We ran PBEsol+D3 on Xe in Fm-3m (started as R-3m) and found that its structural energy difference ΔE relative to the fcc phase is 0.00 meV per atom.
When Kr in P63/mmc, hexagonal is calculated with SevenNet-0+D3(BJ) (machine-learned potential), the structural energy difference ΔE relative to the fcc phase is -0.01 meV per atom.
When Rn in Im-3m, cubic is calculated with DFT-LDA, the structural energy difference ΔE relative to the fcc phase is 13.04 meV per atom.
When bcc Ar in Im-3m is calculated with r²SCAN+D3(BJ)-ATM, the structural energy difference ΔE relative to the fcc phase is 4.80 meV per atom.
When body-centered cubic Rh is calculated with r²SCAN-L (remark: doubtful: it includes the strain energy of another functional's geometry), the structural energy difference ΔE relative to the fcc phase is 319.3 meV per atom.
We ran RPA@r²SCAN on Ru in Im-3m, cubic and found that its structural energy difference ΔE relative to the fcc phase is 447.6 meV per atom.
When bcc Cu is calculated with rSCAN (remark: doubtful: it includes the strain energy of another functional's geometry), the structural energy difference ΔE relative to the fcc phase is 30.31 meV per atom.
When Pt in R-3m, rhombohedral is calculated with HSE (remark: doubtful: differences from other cells or methods may come from unequal k-meshes, smearings or other settings), the structural energy difference ΔE relative to the fcc phase is 23.42 meV per atom.